Simulation summary

* SnZnNbTi [Pmmm], Pb on the Sn site, 1 out of 8: vdW-DF2 (remark: doubtful: it includes the strain energy of another functional's geometry) substitutional energy 0.83 eV
* CdSr₂As₂ [Cmc2₁], (100) surface, 4.4 Å thick: HSE06 calculated minimum direct band gap 0.861 eV
* Pt₂Sn₄Ta₂PSe₁₅ [Cm], near pair: HISS (remark: doubtful: it includes the strain energy of another functional's geometry) pair binding energy (negative = bound) -0.206 eV
* BaPbCu4O4 [I-4m2]: PBEsol electron effective mass 0.86 m_e
* ecandrewsite (zinc metatitanate), (10-11) surface, 16.7 Å thick: HSE06 calculated band gap 4.65 eV; vs expt.: bulk ZnTiO3 (R-3): band gap = 3.06 eV
* Ga6PAs5 [P-4m2], neutral P-on-As antisite (site 2 of 3), 24-atom cell, from the pure elements: r2SCAN energy of formation -0.09 eV
* Y4GeBi2Te [P2/m], I substituting for Te, 1 in 4: SG4 (remark: doubtful: it includes the strain energy of another functional's geometry) substitutional energy 0.69 eV
* Ga₂FeY₈ [C2/m], (110) surface, 9.5 Å thick: r2SCAN γ_surf 1.02 J m⁻²